Computed values

formula	space group	method	plasma energy ħω_p [eV]	root-mean-square Fermi velocity [×10⁵ m/s]	figure of merit ρ0λ [×10⁻¹⁶ Ω m²]	smallest intraband plasma frequency [eV]	ωp,max [eV]	resistivity–mean free path product along the best axis [×10⁻¹⁶ Ω m²]
rhombohedral barium silver gold silicide Ba2AgAu6Si	R-3m	DFT (r2SCAN)	4.17	6.33	19.0	2.82	4.70	15.2
tetragonal intermetallic SrAuZn2In	I4mm	DFT (r2SCAN)	5.58	7.63	12.8	5.23	5.74	11.4